Computed values

r²SCAN+rVV10 run on monoclinic SbS2 in No. 12 finished: formation energy = -0.26 eV per atom
r²SCAN+rVV10 run on monoclinic Cd2ZnTe2Se in No. 9 finished: formation energy = -0.58 eV per atom